DFT results

tetragonal NbAs in I4₁md, tetragonal, freestanding 1.18-nm-thick (001)-oriented thin film, 8 atomic layers, unlike faces with the top one Nb-terminated, with 8.3 N atoms/nm² adsorbed in an ordered layer on the top face, 300 K, current along the less conductive in-plane <100> axis, by projection on atomic spheres by r2SCAN meta-GGA → relative contribution of atomic layer 6 from the top (arsenic) to the ballistic conductance 2.6 %, relative contribution of atomic layer 7 from the top (niobium) to the ballistic conductance 14.8 %, relative contribution of atomic layer 8 from the top (arsenic) to the ballistic conductance 11.6 %
cubic Al₃Sc in Pm-3m, cubic, freestanding 0.71-nm-thick (111)-oriented thin film, 3 atomic layers, 300 K, current along [10-1], by projection on atomic spheres by r2SCAN meta-GGA (remark: very sensitive to the Fermi level) → fraction of the ballistic conductance carried by layer 1 from the top (Al/Sc) 32.0 %, fraction of the ballistic conductance carried by layer 2 from the top (Al/Sc) 36.1 %
Ir in Fm-3m, free-standing 1.36 nm thick (110) film, 10 atomic layers, 300 K, current along [1-10], by projection on atomic spheres by r2SCAN meta-GGA → proportion of the total ballistic conductance G_bal in atomic plane 1, counting from the top 13.8 %, proportion of the total ballistic conductance G_bal in atomic plane 2, counting from the top 11.0 %, proportion of the total ballistic conductance G_bal in atomic plane 3, counting from the top 7.6 %, proportion of the total ballistic conductance G_bal in atomic plane 4, counting from the top 9.4 %, proportion of the total ballistic conductance G_bal in atomic plane 5, counting from the top 8.2 %
cubic Cu in Fm-3m, cubic, freestanding 3.1-nm-thick (111)-oriented thin film, 15 atomic layers, with 9 H atoms/nm² adsorbed in an ordered layer on the top face, 300 K, current along [10-1], by projection on atomic spheres by r2SCAN meta-GGA → proportion of the total ballistic conductance G_bal in atomic plane 6, counting from the top 6.7 %, proportion of the total ballistic conductance G_bal in atomic plane 7, counting from the top 6.7 %, proportion of the total ballistic conductance G_bal in atomic plane 8, counting from the top 6.7 %, proportion of the total ballistic conductance G_bal in atomic plane 9, counting from the top 6.8 %, proportion of the total ballistic conductance G_bal in atomic plane 10, counting from the top 6.6 %, proportion of the total ballistic conductance G_bal in atomic plane 11, counting from the top 6.7 %
cubic Al in Fm-3m, cubic, freestanding 2.3-nm-thick (111)-oriented thin film, 10 atomic layers, 300 K, current along [10-1], by projection on atomic spheres by r2SCAN meta-GGA → proportion of the total ballistic conductance G_bal in atomic plane 1, counting from the top 11.6 %, proportion of the total ballistic conductance G_bal in atomic plane 2, counting from the top 10.2 %, proportion of the total ballistic conductance G_bal in atomic plane 3, counting from the top 9.8 %, proportion of the total ballistic conductance G_bal in atomic plane 4, counting from the top 9.2 %, proportion of the total ballistic conductance G_bal in atomic plane 5, counting from the top 9.2 %
hexagonal Pd₂Si in P-62m, hexagonal, freestanding 1.12-nm-thick (10-10)-oriented thin film, 14 atomic layers, both faces Pd-terminated and cut 0.34 Å above the next Si layer, 300 K, current along [0001], by projection on atomic spheres by r2SCAN meta-GGA → relative contribution of atomic layer 1 from the top (palladium) to the ballistic conductance 8.9 %, relative contribution of atomic layer 2 from the top (silicon) to the ballistic conductance 3.4 %, relative contribution of atomic layer 3 from the top (palladium) to the ballistic conductance 7.2 %, fraction of the ballistic conductance carried by layer 4 from the top (Pd/Si) 15.2 %, relative contribution of atomic layer 5 from the top (palladium) to the ballistic conductance 5.9 %, relative contribution of atomic layer 6 from the top (silicon) to the ballistic conductance 2.9 %
cubic NiSi₂ in Fm-3m, cubic, freestanding [100]-oriented nanowire, 1.21 nm in diameter,, 48 atoms per repeat, as Ni16Si32, 300 K, current along the wire, by projection on atomic spheres by r2SCAN meta-GGA (remark: very sensitive to the Fermi level) → G_undercoordinated/G_total (ballistic) 67.0 %
cubic RuAl in Pm-3m, cubic, freestanding 1.81-nm-thick (111)-oriented thin film, 21 atomic layers, both faces Al-terminated, 300 K, current along [10-1], by projection on atomic spheres by r2SCAN meta-GGA → relative contribution of atomic layer 7 from the top (aluminum) to the ballistic conductance 0.2 %, relative contribution of atomic layer 8 from the top (ruthenium) to the ballistic conductance 8.8 %, relative contribution of atomic layer 9 from the top (aluminum) to the ballistic conductance 0.3 %, relative contribution of atomic layer 10 from the top (ruthenium) to the ballistic conductance 10.4 %, relative contribution of atomic layer 11 from the top (aluminum) to the ballistic conductance 0.4 %
cubic NiAl in Pm-3m, cubic, freestanding 0.74-nm-thick (111)-oriented thin film, 9 atomic layers, both faces Al-terminated, with 7.1 H atoms/nm² adsorbed in an ordered layer on the top face, 300 K, current along [10-1], by projection on atomic spheres by r2SCAN meta-GGA → ballistic conductance fraction on the H adatoms 0.4 %, relative contribution of atomic layer 1 from the top (aluminum) to the ballistic conductance 3.5 %, relative contribution of atomic layer 2 from the top (nickel) to the ballistic conductance 17.2 %, relative contribution of atomic layer 3 from the top (aluminum) to the ballistic conductance 2.8 %, relative contribution of atomic layer 4 from the top (nickel) to the ballistic conductance 28.8 %, relative contribution of atomic layer 5 from the top (aluminum) to the ballistic conductance 1.5 %
orthorhombic NiSi in Pnma, orthorhombic, freestanding 0.84-nm-thick (001)-oriented thin film, 12 atomic layers, both faces Si-terminated and cut 0.59 Å above the next Ni layer, with 5.9 H atoms/nm² adsorbed in an ordered layer on the top face, 300 K, current along [010], by projection on atomic spheres by r2SCAN meta-GGA → ballistic conductance fraction on the H adatoms 0.5 %, relative contribution of atomic layer 1 from the top (silicon) to the ballistic conductance 4.1 %, relative contribution of atomic layer 2 from the top (nickel) to the ballistic conductance 16.8 %, relative contribution of atomic layer 3 from the top (nickel) to the ballistic conductance 10.0 %, relative contribution of atomic layer 4 from the top (silicon) to the ballistic conductance 3.0 %, relative contribution of atomic layer 5 from the top (silicon) to the ballistic conductance 3.1 %
hexagonal Co in P6₃/mmc, hexagonal, freestanding 0.64-nm-thick (10-10)-oriented thin film, 6 atomic layers, both faces Co-terminated and cut 0.71 Å above the next layer, 300 K, current along [1-210], by projection on atomic spheres by DFT (PBEsol) → proportion of the total ballistic conductance G_bal in atomic plane 1, counting from the top 18.1 %, proportion of the total ballistic conductance G_bal in atomic plane 2, counting from the top 15.8 %, proportion of the total ballistic conductance G_bal in atomic plane 3, counting from the top 16.1 %
tetragonal TaAs in I4₁md, tetragonal, freestanding 1.76-nm-thick (001)-oriented thin film, 12 atomic layers, unlike faces with the top one Ta-terminated, 300 K, current along the less conductive in-plane <100> axis, by projection on atomic spheres by r2SCAN meta-GGA (remark: magnetic here, unlike the bulk, perhaps spuriously) → relative contribution of atomic layer 7 from the top (tantalum) to the ballistic conductance 10.0 %, relative contribution of atomic layer 8 from the top (arsenic) to the ballistic conductance 1.6 %, relative contribution of atomic layer 9 from the top (tantalum) to the ballistic conductance 8.3 %, relative contribution of atomic layer 10 from the top (arsenic) to the ballistic conductance 2.3 %, relative contribution of atomic layer 11 from the top (tantalum) to the ballistic conductance 9.6 %, relative contribution of atomic layer 12 from the top (arsenic) to the ballistic conductance 11.8 %
hexagonal Os in P6₃/mmc, hexagonal, freestanding [2-1-10]-oriented nanowire, 0.81 nm in diameter,, 10 atoms per repeat, 300 K, current along the wire, by projection on atomic spheres by r2SCAN meta-GGA (remark: magnetic here, unlike the bulk, perhaps spuriously; functionals differ widely on its moments; its moments gain little, and may vanish with more k-points) → G_undercoordinated/G_total (ballistic) 89.0 %
Mo in Im-3m, free-standing 1.37 nm thick (111) film, 15 atomic layers, 300 K, current along [10-1], by projection on atomic spheres by r2SCAN meta-GGA → proportion of the total ballistic conductance G_bal in atomic plane 1, counting from the top 8.8 %, proportion of the total ballistic conductance G_bal in atomic plane 2, counting from the top 6.5 %, proportion of the total ballistic conductance G_bal in atomic plane 3, counting from the top 9.1 %, proportion of the total ballistic conductance G_bal in atomic plane 4, counting from the top 5.8 %, proportion of the total ballistic conductance G_bal in atomic plane 5, counting from the top 5.0 %, proportion of the total ballistic conductance G_bal in atomic plane 6, counting from the top 6.2 %
tetragonal CuAl₂ in I4/mcm, tetragonal, freestanding 0.71-nm-thick (110)-oriented thin film, 7 atomic layers, both faces Al-terminated and cut 0.77 Å above the next Cu layer, 300 K, current along [001], by projection on atomic spheres by r2SCAN meta-GGA → relative contribution of atomic layer 1 from the top (aluminum) to the ballistic conductance 6.3 %, relative contribution of atomic layer 2 from the top (copper) to the ballistic conductance 31.1 %, relative contribution of atomic layer 3 from the top (aluminum) to the ballistic conductance 6.8 %, relative contribution of atomic layer 4 from the top (aluminum) to the ballistic conductance 11.5 %
cubic W in Im-3m, cubic, freestanding 2.92-nm-thick (110)-oriented thin film, 13 atomic layers, 300 K, current along [1-1-1], by projection on atomic spheres by r2SCAN meta-GGA → proportion of the total ballistic conductance G_bal in atomic plane 1, counting from the top 13.9 %, proportion of the total ballistic conductance G_bal in atomic plane 2, counting from the top 6.6 %, proportion of the total ballistic conductance G_bal in atomic plane 3, counting from the top 6.9 %, proportion of the total ballistic conductance G_bal in atomic plane 4, counting from the top 6.5 %, proportion of the total ballistic conductance G_bal in atomic plane 5, counting from the top 6.4 %, proportion of the total ballistic conductance G_bal in atomic plane 6, counting from the top 6.3 %